Within r2SCAN+rVV10, the band of the Si-O stretch of OH bonded to Si (mixed with the motion of the slab's own bonds; the higher in wavenumber of 2 such; 2 modes per cell) at the reacting site after the step O-H* + Mo(NtBu)2(NMe2)2 → O-Mo(NtBu)2(NMe2)* + HNMe2 on α-cristobalite SiO2(101) with 4.9 single silanols per nm² (1.6 nm² cell) (remark: not checked against measurements; the product may have lower forms) is found to have an infrared intensity (per cell, field normal to the surface) of 80 km/mol.
The band of the antisymmetric Hf-O stretch of O bonded to Hf and Si (mixed with the Si-O stretch of O bonded to Hf and Si; one mode per cell) at the reacting site after the step O-H* + O-HfCl3* → (O)2HfCl2* + HCl (earlier: HfCl4 binds at O-H and loses Cl as HCl) on Si(100)-(2×1) with 0.5 ML OH and 0.5 ML H (one of each on every dimer, OH all on one side of the row) (cell area 1.2 nm²) was studied in rev-vdW-DF2 (remark: not checked against measurements; the product may have lower forms), where its infrared intensity (per cell, field normal to the surface) equals 0.1 km/mol.
Within r2SCAN+rVV10, the band of the skeletal bend at N bonded to two C and two Ru (mixed with the rock of CH3 bonded to N; the higher in wavenumber of 2 such; one mode per cell) at the reacting site before the step SiMe3* → SiMe2* + Me* (earlier: SiMe3(NMe2) dissociates at its bond to NMe2) on pristine Ru(0001) slab (cell area 1.0 nm²) (remark: not checked against measurements) is found to have an infrared intensity (per cell, field normal to the surface) of 0.0 km/mol.
Within r2SCAN+rVV10, the band of the Hf-O stretch of O bonded to Hf and Mo (mixed with the Hf-O stretch of OH bonded to three Hf; the lower in wavenumber of 2 such; one mode per cell) at the reacting site after the step O-H* + O-MoO2Cl* → (O)2MoO2* + HCl (earlier: MoO2Cl2 binds at O-H and loses Cl as HCl) on OH-covered monoclinic HfO2(-111) (2.3 terminal OH nm⁻², 2.3 bridging OH nm⁻²) (cell area 1.3 nm²) (remark: not checked against measurements; other bonds also changed, which the equation doesn't show; the product may have lower forms; less sure, as it couples to atoms that were held) is found to have an infrared intensity (per cell, field normal to the surface) of 0.8 km/mol.
The band of the O-H stretch of OH bonded to Ga (one mode per cell) at the reacting site before the step O-H* + O-AlMe2* → (O)2AlMe* + CH4 (earlier: AlMe3 monomer binds at O-H and loses Me as CH4) on a-InGaZnO4 (6.9 OH/nm²) (cell area 1.2 nm²) was studied in DFT (PBEsol) (remark: not checked against measurements; one small patch, and a learned potential made the glass), where its infrared intensity (per cell, field normal to the surface) equals 5.7 km/mol.
Within rev-vdW-DF2, the band of the rock of NH2 bonded to Si (mixed with the bend of CH bonded to two C and Ru; 2 modes per cell) at the reacting site after the step N-H* + Ru(EtCp)(dmpd) → N-Ru(EtCp)* + Hdmpd (dmpd = 2,4-dimethylpentadienyl) on β-Si3N4(0001) (NH2: 6.0 nm⁻², NH: 6.0 nm⁻²) (cell area 1.5 nm²) (remark: not checked against measurements; the product may have lower forms) is found to have an infrared intensity (per cell, field normal to the surface) of 36 km/mol.
The band of the bend of CH bonded to two C and Co (mixed with the C-C stretch of CH bonded to two C and Co; the highest in wavenumber of 6 such; 2 modes per cell) at the reacting site after the step CoCp(CO)2 → Co(C5H5)(CO)* + CO* on pristine Mo(110) slab (cell area 1.1 nm²) was studied in r2SCAN+rVV10 (remark: not checked against measurements; the product may have lower forms), where its infrared intensity (per cell, field normal to the surface) equals 0.5 km/mol.